thallium gallium fluoride (TlGaF$_{6}$) (space group R-3) was studied in optB88-vdW (remark: doubtful), where its directional harmonic mean hole mass ⟨1/m$_{h}$*⟩⁻¹ equals 3.140 m_e. CBr$_{4}$N$_{2}$S$_{3}$ (space group Pna2$_{1}$) (under 1 GPa pressure) was studied in TASK, where its calculated band gap equals 1.65 eV. Within HSE06, Ag$_{2}$SrGeS$_{3}$Se (space group P2$_{1}$) is found to have a calculated band gap of 1.34 eV. Within TM, barium lead arsenide (BaPbAs) (space group P2$_{1}$/m) (remark: doubtful: it includes the strain energy of another functional's geometry) is found to have a formation energy per atom of -0.63 eV per atom.